Simulation summary

ordered Mg0.75Cd0.25Te (P-43m, no. 215), silicon in an interstitial position (Si_i), alloy with ordered site occupancies | DD-RSH-CAM | d_NN(Si–Te) at q = +2: 2.89 angstrom | d_NN(Si–Cd) at q = +1: 2.66 angstrom | d_NN(Si–Cd) at q = 0: 2.49 angstrom | d_NN(Si–Cd) at q = -1: 2.51 angstrom | d_NN(Si–Cd) at q = -2: 2.49 angstrom
amorphous InGaO_x (In/Ga = 1/1), O atom (bonded to 2 In and 2 Ga; to 1 In and 2 Ga without the defect; 3.94 Å from the defect) at an O vacancy (charge +2; the missing O was bonded to 1 In and 2 Ga; nearest metals In at 2.2 Å, Ga at 2.4 Å, Ga at 2.8 Å, In at 2.9 Å and In at 3.4 Å) | r²SCAN (remark: such values missed their lab check; a learned potential made the glass; includes a lasting rearrangement of the glass; the sign means little, as η is near 1) | C_Q(¹⁷O): -2.14 MHz | η (EFG): 0.91
reaction H2* → 2 H* on Al-terminated D023-ZrAl3(110) | rev-vdW-DF2 (remark: DFT didn't follow the whole path) | H–H distance at the transition state (breaking bond): 1.08 angstrom | abs(ν_imag) at the TS, rigid slab: 930 cm-1 | net Bader charge on the adsorbate in the activated complex: -0.70 e | zero-point energy correction to the forward activation energy: -0.03 eV
gas-phase oxygen transfer TaHCp2 + N2O → TaH(O)Cp2 + N2 | ωB97X-D3(BJ) | entropy change of the reaction at 298 K and 1 bar: -3.2 J/(mol K) | ΔZPE_rxn: -1.3 kJ/mol
RuCl4* → RuCl3* + Cl* on Ru(0001) precovered with 23.6 B/nm², slab area 1.02 × 10⁻¹⁴ cm² per cell | harmonic transition-state theory on optB88-vdW//rev-vdW-DF2 (remark: the same calculation in rev-vdW-DF2 missed its lab check on clean surfaces' barriers; the layer has a lower arrangement that the search missed; the barrier may be far too high, as the path may not begin at the reactant's lowest pose; the layer rearranges into a higher form than its reference, and a lower one may exist; the search may have missed a lower arrangement of the layer; may be too fast, as any rise to the separated fragments isn't counted) | log10 of the fraction of gas-phase collisions with the surface that lead to reaction at 300 °C: 0.0
interstitial H near the Al2O3/InAs(001) interface, the InAs being In-terminated, 7.1 Å into the InAs from interface 1, the upper cation-terminated (001) face of InAs against Al2O3, bonded to 1 As at charge +1, bonded to 1 In at charge -1 | TASK (remark: one site in one model; a metastable level in HSE06; its depth differs with its charge; the same calculation in HSE06 missed its lab check) | thermodynamic charge transition level ε(0/-1) referenced to the InAs valence band maximum: 0.25 eV
α-cristobalite SiO2(101) with 4.9 single silanols per nm², band of the C-C stretch of CH2 bonded to two C (mixed with the bend of CH bonded to two C and Ir; 2 modes per cell) at the reacting site after the step O-H* + Ir(MeCp)(chd) → O-Ir(chd)* + MeCpH (chd = 1,3-cyclohexadiene), 1.6 nm² cell | r2SCAN+rVV10 (remark: such values missed their lab check in r2SCAN+rVV10; the product may have lower forms) | intensity-weighted band center in the harmonic approximation: 874 cm-1
initially unpassivated rhodium (100) surface with bromine adsorbed to an areal density of 10.5 atoms/nm², removal of one surface atom as RhBr4(g), periodic surface cell, 1.15 nm² in area | RPBE//r2SCAN+rVV10 (remark: not checked against measurements; a rebuilt layer, which a real surface needn't reach; an upper bound; its electronic state is in doubt; r2SCAN+rVV10's magnetism here may be an artefact) | E_rem, lowest value among the sites found, any ligands sourced from the surface: -0.15 eV
an O vacancy in amorphous In-Ti oxide (In:Ti = 5:1), Fermi level at the conduction band minimum, against ½O2 | r²SCAN (remark: a learned potential made the glass; not checked against measurements; single trapped electrons weren't searched, and may be lower in hybrids) | σ(E_f) over sites, q = +2: 0.49 eV
reaction MoCp2Cl2* → Mo(cyclo[CCHCHCHCH])CpCl2* + H* on Mo(110) precovered with 11.4 O per nm², slab area 1.75 × 10⁻¹⁴ cm² per cell | rev-vdW-DF2 (remark: this method missed its lab check on clean surfaces' barriers; the layer has a lower arrangement that the search missed; the layer rearranges into a higher form than its reference, and a lower one may exist; it binds differently on the clean surface) | E_TS(covered) − E_TS(clean), both relative to the gas phase: 1.17 eV
ferroelectric LiNbO3 (R3c), Sc on Nb's site | r²SCAN (remark: the spin is unsure) | number of unpaired electrons in the +4 charge state: 2 | number of unpaired electrons in the +1 charge state: 1 | number of unpaired electrons in the 0 charge state: 0.0 | number of unpaired electrons in the -2 charge state: 0.0
acidic B–O hydrolysis by H3O⁺(aq) in borosilicate glass modeled as the B(OH)2–OSi(OH)3 cluster, microsolvated by 2 extra waters, 1 mol/L etchant, associative route | PBE0-D3(BJ)/SMD//B3LYP-D4 (remark: this method missed its lab check; the change with temperature is unreliable; probably too high, as the hydronium must stay beside the bond) | log10 k (Eyring, per bond, k in s⁻¹, 80 °C, 1 M etchant): 2.1 | log10 k (Eyring, per bond, k in s⁻¹, 160 °C, 1 M etchant): 2.5
rutile GeO2, arsenic on the germanium site adjacent to nitrogen on the oxygen site (As_Ge–N_O), charge +1, spin 1/2, about Cs symmetry, nucleus: Ge with 5 O at 1.86 to 1.88 Å and 1 N at 1.97 Å, 1.97 Å from the atom with the most spin | r2SCAN on HSE06 geometries (remark: the isotropic part lacks core polarization) | isotropic hyperfine coupling A_iso of the ⁷³Ge nucleus: 11.0 MHz | uniaxial part (A∥ − A_iso)/2 of the Ge-73 hyperfine tensor: 0.46 MHz
interstitial H near the SiO2/Si(001) interface with 1.5% in-plane biaxial compression, distance to interface 1 = 1.4 Å, in a-SiO2, CN(Si) = 1 at q = +1, CN(O) = 1 at q = -1 | TASK (remark: one site in one model; its rebonding leaves an atom further out short of a bond; the H stays a proton, with its electrons on the stack's own atoms; the same calculation in HSE06 missed its lab check) | effective correlation energy U for defect charge q = 0: -0.55 eV
RuTi (Pm-3m, no. 221), iron diffusing by the vacancy mechanism, substitutional on the Ti site, paired with V_Ti | PBEsol on r2SCAN geometries (remark: the same calculation in r2SCAN missed its lab check; an upper bound) | Q at fixed vacancy concentration: 2.83 eV
polar orthorhombic Hf0.5Zr0.5O2 (space group Pca2_1) with 6.25% of the cations replaced by Ba and 12.5% by Nb, zero external stress, one special quasi-random Hf13Zr13Nb4Ba2O64 cell, domain-wall-free switching with interchange of the spacer and polar layers | r²SCAN (remark: the same calculation in r2SCAN+rVV10 missed its lab check; another path to the same state is lower; real films switch at far lower fields) | homogeneous-switching coercive field from the path's steepest slope, forward: 7.9 MV/cm | E_c (intrinsic, max. path slope, backward): 6.8 MV/cm
Si0.5Ge0.5(100)-p(2×2) buckled dimers + 4.9 Cl/nm² (adsorbed on the bare surface), removal of one surface atom as GeCl(g), periodic surface cell, 1.23 nm² in area | HSE06//r2SCAN+rVV10 (remark: not checked against measurements; an upper bound; one random arrangement of the alloy) | E_rem, lowest value among the sites found, any ligands sourced from the surface: 4.73 eV
W(110)-(2×1) with 0.5 ML of O in threefold hollow sites, surface W atom (bonded to O and 10 W, and to 2 O of the adsorbate; 1.1 Å below the adsorbate-free surface's top heavy atom) beside reacted RuO4 (split into O2Ru (on W) and 2 × O (on W)), coverage = 0.88/nm2 | r2SCAN+rVV10 (remark: other products may be lower) | r(W-O): 2.07 angstrom | minimum W–W bond length: 2.67 angstrom | upper end of the W–W bond-length range: 3.25 angstrom | min. W-O bond length (O in adsorbate): 2.00 angstrom | longest W–O bond length to the adsorbate: 2.15 angstrom
t-Hf0.5Zr0.5O2:Mg (P42/nmc) with 6.25% Mg on the cation sublattice and 3.12% charge-compensating V_O on the O sublattice, in-plane cell vectors of the polar phase's (001) plane scaled by -2% biaxial strain, own orientation of lowest energy, one special quasi-random Hf15Zr15Mg2O62 cell | r2SCAN+rVV10 (remark: this method missed its lab check) | relative energy with respect to the ferroelectric Pca2_1 film: -8.6 meV per formula unit
orthorhombic antipolar ZrO2 (space group No. 61, Pbca) containing uncompensated oxygen vacancies on 3.12% of the O sublattice, lattice-matched to the (111) plane of the polar phase at 0% biaxial strain, in its own lowest-energy orientation, Zr32O62 supercell | r2SCAN+rVV10 | average Bader charge of Zr: 2.61 e | average Bader charge of O: -1.35 e
wurtzite AlN (P63mc), Hf on Al's site next to Y on Al's site, charge -1, spin 1, about Cs symmetry | PBEsol on HSE06 geometries | summed spin population Σρ(Al): 0.48 electrons | summed spin population Σρ(Hf): 0.58 electrons | summed spin population Σρ(N): 0.58 electrons | summed spin population Σρ(Y): 0.35 electrons
bare (110) facet of RuO2, etch step CH3Cl(g) → CH3 (on 1 Ru) + Cl (on 1 Ru) (CH3Cl breaking its C-Cl bond), periodic surface cell, 1.18 nm² in area | RPBE//r2SCAN+rVV10 (remark: not checked against measurements; its electronic state is in doubt; r2SCAN+rVV10's magnetism here may be an artefact) | E(TS) − E(adsorbed state): 1.46 eV | transition-state energy relative to the separated reactants: 1.30 eV | barrier height for the reverse reaction: 1.24 eV
MgO (Fm-3m, no. 225), boron on the magnesium site adjacent to nitrogen on the oxygen site (B_Mg–N_O), charge -2, atom: N with 1 B at 1.34 Å and 5 Mg at 2.07 to 2.18 Å, part of the defect | HSE06 ΔSCF on r2SCAN geometries (remark: such values missed their lab check) | N 1s core-level binding energy shift relative to substitutional N on the O site in charge state -1: 1.74 eV
aqueous conversion of [Cd(C3H3O4)(H2O)5]⁺ (octahedral, singlet, ligand bound by 1 carboxyl O, protonated at carboxyl O) to [Cd(C3H3O4)(H2O)4]⁺ (octahedral, singlet, ligand bound by 2 carboxyl O, protonated at carboxyl O), balanced by liquid water; ligand, in any protonation state: malonate | LC-ωPBE-D3(BJ)/SMD//B3LYP-D4 with no outer waters (remark: not checked against measurements) | standard free energy change ΔG° at 25 °C: 9.4 kJ/mol
3C-SiC (F-43m, no. 216), gold on the silicon site (Au_Si), total magnetic moment 3 μB for q = 0 and 2 μB for q = -1 | DD-r2SCAN (remark: the spin is unsure; such values missed their lab check) | vertical emission energy for radiative capture of an electron by the defect in charge state 0: 0.52 eV | vertical absorption energy for exciting an electron from the defect at charge -1 to the conduction band: 1.03 eV | vertical photoluminescence energy for hole capture at charge -1: 1.57 eV | vertical photoionization energy for hole emission from charge state 0: 2.09 eV
the reaction H2* → 2 H* on Si-terminated tetragonal WSi2(112) precovered with 9.6 N per nm², 1.24 nm² cell | optB88-vdW//rev-vdW-DF2 (remark: the same calculation in rev-vdW-DF2 missed its lab check on clean surfaces' barriers; the layer has a lower arrangement that the search missed; the surface itself rearranges; counts from the reactant's rearranged layer; the top may be too high, as its layer is in a higher form than the reactant's; may include a further rebuilding of the surface) | transition-state energy referenced to the vapor-phase reactant: 1.32 eV | E_TS(covered) − E_TS(clean), both relative to the gas phase: 0.68 eV
reaction 1.362 W(s) + HCHO(g) → 0.02128 W17O47(s) + WC(s) + H2(g) | rev-vdW-DF2 (remark: not checked against measurements) | reaction energy without zero-point or thermal corrections: -2.45 eV | reaction free energy ΔG(T = 200 °C, p_i = 1 bar for each gas): -2.29 eV | reaction free energy ΔG(T = 300 °C, p_i = 1 bar for each gas): -2.23 eV | reaction free energy ΔG(T = 400 °C, p_i = 1 bar for each gas): -2.17 eV
bilayer of GaSe-type Ga2SSe (Se-Ga-Ga-S from the bottom) on SnS2 in AbC BccB stacking, stacking sequence read from the bottom up, capital letters denote anions, lattice-matched by strain | optB86b-vdW (remark: not checked against measurements) | dipole potential step (upper vacuum relative to lower vacuum): -143.2 mV | rigid-layer shear mode frequency: 16.3 cm-1 | out-of-plane rigid-layer mode frequency: 30.5 cm-1
gaseous AlH(NH2)2, name: diamidohydridoaluminium | binary-encounter-Bethe (BEB) theory on G0W0 levels//ωB97X-D3(BJ) (remark: not checked against measurements) | σ_ion (total, electron impact, 10 eV): 0.0463 Å² | σ_ion (total, electron impact, 12 eV): 0.525 Å² | σ_ion (total, electron impact, 15 eV): 1.65 Å² | σ_ion (total, electron impact, 20 eV): 3.75 Å² | σ_ion (total, electron impact, 30 eV): 6.56 Å² | σ_ion (total, electron impact, 50 eV): 8.71 Å²
Si(111) with a monolayer of H (one on each outermost Si atom), etch step (*Si)SiI3 + HI(g) → *SiH + SiI4(g) (HI breaking the last Si-Si back bond; once the site has reacted with 2 HI), simulation box with 1.15 nm² in-plane area | rev-vdW-DF2//r2SCAN+rVV10 (remark: not checked against measurements) | energy of adsorption before reaction (negative = favourable): -0.28 eV | energy of the separated products relative to the separated reactants for the best site found: -1.01 eV
rearranged form of bare C54-TiSi2(001), after adsorbing 3.8 N per nm², periodic surface cell, 1.57 nm² in area | r2SCAN+rVV10 (remark: a rebuilt layer, which a real surface needn't reach) | work function (WF): 4.62 eV | modification-induced work function change, ΔΦ: 0.11 eV
interstitial O near the interface of Al2O3 on Al0.25Ga0.75N(0001), 5.9 Å into the Al0.25Ga0.75N from interface 1, the Ga face, (0001), of Al0.25Ga0.75N against Al2O3, bonded to 1 Al + 3 Ga at charge +2, bonded to 1 Al + 2 Ga at charge -2 | HSE (remark: one site in one model; the defect moves or rebonds away from this site) | integrated spin density in charge state +1: 1 Bohr magnetons | distance from the O atom to its nearest bonded neighbor, Al, in the +1 charge state: 1.855 angstrom | IAO charge on the oxygen atom (q = +1): -0.75 e | largest Hirshfeld-projected spin on any one atom, an N atom, charge state +1: 0.57 Bohr magnetons